DFT results

Q: What does r²SCAN give for FeCo2 (Cmmm)?
A: The magnetization is 2.30 T and the DOS spin polarization at E_F is -62 %.

Task: estimate the r²SCAN+rVV10 result for C22H17N (C2).
Answer: splitting of the top two valence bands 1.00 eV

Task: estimate the r²SCAN result for Ca2IrIn3 (P6_3/mmc).
Answer: minimum iridium–indium bond distance d_min 2.84 Å and minimum calcium–indium bond distance d_min 3.27 Å

Task: estimate the r²SCAN+U+rVV10 result for LiFe2I2Br6 (P-1).
Answer: magnitude of m_s(Fe) with SOC 3.83 Bohr magnetons and magnitude of m_s(I) with SOC 0.14 Bohr magnetons

Q: What does r²SCAN give for La2Pt4Ga5 (Fmmm)?
A: The ε_1 at 633 nm is 1.6 and the Im(ε) at 633 nm is 16.

Task: estimate the r²SCAN result for MnRhAs6 (C2/m).
Answer: resistivity × MFP, worst axis 41.1 ×10⁻¹⁶ Ω m²

Q: What does r²SCAN+U give for Sr3NiFe2O9 (P-3m1)?
A: The net magnetization is 0.6 Bohr magnetons per atom.

Q: What does r²SCAN give for K3Tl3MnO8 (R-3m)?
A: The cell volume per atom is 16 Å^3/atom.